First-principles data

compound & case & method & remark & result \\
\hline
the reaction Ti(CH3CH(CH2)CH3)CpCl2* → TiCpCl2* + CH3CH(CH2)CH3* on Al-terminated γ-TiAl(110) & - & optB88-vdW//rev-vdW-DF2 & this method puts whole depositions too far uphill & reaction energy with each species adsorbed separately -0.64 eV \\
elementary step CH3Br* + * → CH3* + Br* on W(110) & - & RPBE//rev-vdW-DF2 & not checked against measurements & reaction energy with each species adsorbed separately -2.09 eV \\
the reaction CH2NH2* → CH2NH* + H* on Al-terminated D023-ZrAl3(110) & - & optB88-vdW//rev-vdW-DF2 & not checked against measurements & reaction energy with each species adsorbed separately 0.22 eV \\
reaction cyclo[CH2CH2CH2CHCH]* → cyclo[CH2CH2CHCHCH]* + H* on Al/Cu-terminated η2-CuAl(001) (axes b < c < a) & - & optB88-vdW//rev-vdW-DF2 & not checked against measurements & reaction energy with each species adsorbed separately 0.19 eV \\
the reaction CCHCC(O)CH2CH2CC* → CH2C(O)CCHC* + CH2CC* on Ir(100) & - & rev-vdW-DF2 & not checked against measurements & reaction energy with each species adsorbed separately -0.16 eV \\
borophosphosilicate glass with three B and two P to 14 Si (modelled as Si28B6P4O75) & reaction P=O + HCl → P(Cl)-OH of one molecule with one P=O bond, at one 1.45 Å bond picked for a low transition state, with the attacked P bonded to 4 O, and the double bond's O to 1 P & r2SCAN on r2SCAN+rVV10 geometries & the same calculation in r2SCAN+rVV10 missed its lab check on reaction energies; the glass is a bond-switching model & overall reaction energy from the free gas molecule and guest-free glass to the product (negative if downhill) 0.58 eV \\
TiN(111), with a full layer of NH in the places of the next N & reaction N-H* + TiF4 → N-TiF3* + HF (first ligand exchange), 0.93 nm² cell & r2SCAN+rVV10 & not checked against measurements & energy of reaction between isolated reactants and isolated products -0.35 eV; reaction energy from separated reactants to adsorbed products, before desorption -0.72 eV; ΔE_des of the gaseous product 0.37 eV \\
reaction Al(N(CH3)2)2Cl* → Al(N(CH3)2)Cl* + N(CH3)2* on Al/Cu-terminated θ-CuAl2(101) & - & optB88-vdW//rev-vdW-DF2 & this method puts whole depositions too far uphill & reaction energy with each species adsorbed separately 0.20 eV \\
the reaction Si3H8* → SiH3SiH2* + SiH3* on Co/Si-terminated CoSi(100) precovered with 2.6 acac per nm² & 1.56 nm² cell, acac: acetylacetonate & RPBE//rev-vdW-DF2 & not checked against measurements; an adsorbate has partly split; it may split as it lands & reaction energy with each species adsorbed separately 0.25 eV \\
decomposition of surface-bound CH3F to surface-bound CH3 and F on Si-terminated ZrSi2(021) (c < a < b) & - & RPBE//rev-vdW-DF2 & not checked against measurements & reaction energy with each species adsorbed separately -2.43 eV \\
bare GaAs(110) & etch step F2(g) → F (on 1 As) + F (on 1 Ga) (F2 breaking its F-F bond), 1.35 nm² cell & rev-vdW-DF2//r2SCAN+rVV10 & not checked against measurements & ΔE (separated reactants → product) -5.95 eV \\
reaction O2* → 2 O* on Ru(10-15) precovered with 2.4 Me-amd per nm² & 1.69 nm² cell, Me-amd: N,N'-dimethylacetamidinate & optB88-vdW//rev-vdW-DF2 & not checked against measurements; an adsorbed state may be short-lived; it may split as it lands & reaction energy with each species adsorbed separately -3.55 eV \\
dissociation of adsorbed MoO2I2 into adsorbed MoO2I and I on C-precovered Mo(110) (8.9 C atoms per nm²) & supercell area of 1.12 nm² & r2SCAN+rVV10//rev-vdW-DF2 & this method puts whole depositions too far uphill; the surface itself rearranges; the layer rearranges into a higher form than its reference, and a lower one may exist; it may split as it lands; the layer has a lower arrangement that the search missed; may include a further rebuilding of the surface & reaction energy with each species adsorbed separately -0.13 eV \\
TiO2 termination of the clean tetragonal SrTiO3(001) surface & etch step SOCl2(g) → 2 Cl (each on 1 Ti) + SO (on 2 O and 1 Ti) (SOCl2 breaking its S-Cl bond), 1.21 nm² supercell & ωB97M-V//r2SCAN+rVV10 & not checked against measurements & ΔE_rxn (separated reactants → product) -4.20 eV \\
sp²-bonded amorphous phase of BN & reaction B-N + H2S → B-SH + H-N of one molecule with one B-N bond, typical-bond average, N = 3 & r2SCAN on r2SCAN+rVV10 geometries & the same calculation in r2SCAN+rVV10 missed its lab check on reaction energies; the glass is a bond-switching model; at some sites the attacked bond doesn't fully break & overall reaction energy from the free gas molecule and guest-free glass to the product (negative if downhill) 1.09 eV \\
the reaction CH3CH2CH2CH* → CH3CH2CH2C* + H* on Pt(111) & - & RPBE//rev-vdW-DF2 & not checked against measurements & reaction energy with each species adsorbed separately -0.68 eV \\
otherwise clean Si(001)-2×1 under +3.0% in-plane strain & reaction SiH3* → SiH2* + H* (decomposition of an adsorbed fragment; the group's H moves to a surface Si atom that is two bonds from its site) at the two atoms of one dimer (Si-SiH3 and Si-H), 2.51 nm² supercell & RPBE//r2SCAN+rVV10 & not checked against measurements; a bare dimer is flat rather than buckled in some state; its electronic state is in doubt; on this stretched face a flat dimer may be lower & Δ_rE 0.72 eV \\
clean amorphous InGaZnO4 surface & etch step (*Br)(*O)2ZnBr → the surface without it + ZnBr2(g) (ZnBr2 leaving; once the site has reacted with 2 HBr), at the Zn that starts bonded to O at 1.92, O at 2.03, Br at 2.33 and Br at 2.63 Å, whose 1.92 Å bond breaks, whose 2.03 Å bond breaks, 1.16 nm² cell & r2SCAN+rVV10 & not checked against measurements; it's only for a move to another site; one patch of a glass that a learned potential made; other bonds change too & energy of reaction to the adsorbed products, before desorption 0.61 eV \\
reaction Rh(acac)(cod)* + O* → Rh(CH3C(O)CHC(CH2)O)(cod)* + OH* on Rh(211) & acac: acetylacetonate, cod: 1,5-cyclooctadiene & r2SCAN+rVV10//rev-vdW-DF2 & this method puts whole depositions too far uphill; the slab's lower magnetic state isn't used & reaction energy with each species adsorbed separately -0.74 eV \\
CH3I* → CH3* + I* on the Mo/Si-terminated (110) surface of tetragonal MoSi2 & - & r2SCAN+rVV10//rev-vdW-DF2 & not checked against measurements & reaction energy with each species adsorbed separately -1.03 eV \\
the reaction CH2CHCH2* → CH2CHCH* + H* on Si-terminated MnP-type RhSi(011) (axes b < a < c) precovered with 10.1 Si per nm² & 1.58 nm² cell & RPBE//rev-vdW-DF2 & not checked against measurements; the surface itself rearranges; an adsorbed state may be short-lived; the search may have missed a lower arrangement of the layer & reaction energy with each species adsorbed separately -0.14 eV \\
splitting of adsorbed Al(CH3CH(CH2)CH3)3Cl into surface-bound Al(CH3CH(CH2)CH3)3 and one chlorine adatom on the aluminum-terminated (100) face of NiAl & - & rev-vdW-DF2 & this method puts whole depositions too far uphill & reaction energy with each species adsorbed separately -0.32 eV \\
dissociation of adsorbed SiH3CH3 into adsorbed SiH2CH3 and H on the I-covered, Si-terminated TaSi2(10-12) surface (6.5 I nm⁻²) & supercell area of 1.53 nm² & rev-vdW-DF2 & not checked against measurements; the surface itself rearranges; an adsorbed state may be short-lived; the search may have missed a lower arrangement of the layer & reaction energy with each species adsorbed separately 0.51 eV \\
decomposition of surface-bound CH3C(CH3)NCCH3 to surface-bound CH3C(CH3)N and CH3C on aluminum-terminated Ni2Al3(10-11) & - & RPBE//rev-vdW-DF2 & not checked against measurements & reaction energy with each species adsorbed separately -1.35 eV \\